GGA-PBEsol gives Ba$_2$F$_{12}$TaY (C222) (remark: doubtful: the differences between the cells may be largely numerical noise or rounding) a mean electron effective mass of 6.67 electron masses.